{"compound": "MnNi2As", "space_group": "P4/mmm, tetragonal", "system": "(001) plane strained biaxially by -0.8%", "method": "MS-B86bl", "total magnetic moment per atom [μ_B/atom]": 0.03}
{"compound": "MnFeCo3Ni3", "space_group": "Cmmm, orthorhombic", "method": "r²SCAN", "total magnetic moment per atom [μ_B/atom]": 1.70}
{"compound": "C12H11Cl3CoN6", "space_group": "P-1, triclinic", "system": "at a pressure of 2 GPa", "method": "PBEsol+SOC", "total magnetic moment per atom [μ_B/atom]": 0.09}
{"compound": "TiCr2NbO8", "space_group": "C222, orthorhombic", "system": "at a pressure of 6 GPa", "method": "vdW-DF-cx", "total magnetic moment per atom [μ_B/atom]": 0.42}
{"compound": "KUCuS3", "space_group": "Cmcm", "system": "+1.5% uniaxial strain along [001]", "method": "GGA-PBEsol", "total magnetic moment per atom [μ_B/atom]": 0.33}
{"compound": "RbCoBiCl6", "space_group": "P312, trigonal", "system": "alternating spin-up and spin-down (10-11) planes", "method": "HSE", "total magnetic moment per atom [μ_B/atom]": 0.00}
{"compound": "Ag2TlFeS4", "space_group": "I-4", "method": "PBEsol+SOC", "total magnetic moment per atom [μ_B/atom]": 0.54}
{"compound": "FeSnNi6", "space_group": "P4/mmm, tetragonal", "method": "GGA-PBEsol", "total magnetic moment per atom [μ_B/atom]": 0.61}
{"compound": "U3O8", "space_group": "Cmmm", "system": "started as Cmmm", "method": "PBEsol+U+SOC", "remark": "doubtful: the cells may be in different spin or electronic states, so their differences needn't come from the stated change", "total magnetic moment per atom [μ_B/atom]": 0.11}
{"compound": "SrCaNi2O4", "space_group": "I4/mmm, tetragonal", "method": "GGA-PBEsol", "total magnetic moment per atom [μ_B/atom]": 0.10}
{"compound": "Ta2TiWCo8", "space_group": "P-4m2, tetragonal", "system": "at a pressure of 2 GPa", "method": "r²SCAN", "total magnetic moment per atom [μ_B/atom]": 1.01}
{"compound": "PtFe4Ni3", "space_group": "C2, monoclinic", "system": "+4.5% uniaxial strain parallel to [100]", "method": "HSE", "total magnetic moment per atom [μ_B/atom]": 1.87}
{"compound": "MnNi2", "space_group": "Immm, orthorhombic", "method": "PBEsol+SOC", "remark": "not the ground state", "total magnetic moment per atom [μ_B/atom]": 0.69}
{"compound": "Co4Pt5Cu", "space_group": "P4/mmm, tetragonal", "system": "(001) plane strained biaxially by +3%", "method": "HISS", "total magnetic moment per atom [μ_B/atom]": 1.06}
{"compound": "KNaPuCl6", "space_group": "Cm", "system": "+1% biaxial strain in the (001) plane", "method": "r²SCAN", "total magnetic moment per atom [μ_B/atom]": 0.44}
{"compound": "MnCo2Ge", "space_group": "Fm-3m", "method": "rVV10", "total magnetic moment per atom [μ_B/atom]": 1.25, "experimental value": "saturation moment per atom = 1.27 μB (magnetisation measurement)"}
{"compound": "RhMn3Ag2", "space_group": "Amm2, orthorhombic", "method": "BEEF-vdW", "remark": "not the ground state", "total magnetic moment per atom [μ_B/atom]": 2.08}
{"compound": "ErPtO2", "space_group": "R-3m", "method": "GGA-PBEsol", "total magnetic moment per atom [μ_B/atom]": 0.79}
{"compound": "NaMn3O6", "space_group": "C2/m, monoclinic", "method": "TASK", "total magnetic moment per atom [μ_B/atom]": 1.00}
{"compound": "D022 VPd3", "method": "HSEsol", "total magnetic moment per atom [μ_B/atom]": 0.29}
{"compound": "CuV2O6", "space_group": "P-1", "system": "+2% uniaxial strain along [001]", "method": "HISS", "total magnetic moment per atom [μ_B/atom]": 0.11}
{"compound": "Na2ScTiSe4", "space_group": "P2/m, monoclinic", "method": "LAK", "total magnetic moment per atom [μ_B/atom]": 0.12}
{"compound": "CdCoC4N4Se4", "space_group": "I-4, tetragonal", "method": "GGA-PBEsol", "total magnetic moment per atom [μ_B/atom]": 0.21}
{"compound": "CoNi4Ru2Al4", "space_group": "P3m1, trigonal", "method": "GGA-PBEsol", "total magnetic moment per atom [μ_B/atom]": 0.11}
{"compound": "CaCrMoO6", "space_group": "Cm, monoclinic", "method": "GGA-PBEsol", "total magnetic moment per atom [μ_B/atom]": 0.22}
{"compound": "FeMn2Pt3", "space_group": "P3m1, trigonal", "method": "optPBE-vdW", "remark": "not the ground state", "total magnetic moment per atom [μ_B/atom]": 1.76}
{"compound": "MgCo2", "space_group": "Fd-3m", "system": "spins parallel", "method": "WC", "total magnetic moment per atom [μ_B/atom]": 0.96}
{"compound": "Ni5Cu", "space_group": "P-6m2, hexagonal", "system": "(0001) plane strained biaxially by -1.5%", "method": "DFT-LDA", "total magnetic moment per atom [μ_B/atom]": 0.42}
{"compound": "MgInMnCl6", "space_group": "P312, trigonal", "method": "vdW-DF2", "total magnetic moment per atom [μ_B/atom]": 0.48}
{"compound": "IrCo5", "space_group": "P-62m, hexagonal", "system": "[1-100]–[0001] shear strain: +2.4%", "method": "DFT-LDA", "total magnetic moment per atom [μ_B/atom]": 1.09}
{"compound": "Pd5Ni7", "space_group": "Cmmm, orthorhombic", "method": "r²SCAN", "total magnetic moment per atom [μ_B/atom]": 0.61}
{"compound": "Ni5Al", "space_group": "Pmmn", "method": "HSE", "total magnetic moment per atom [μ_B/atom]": 0.51}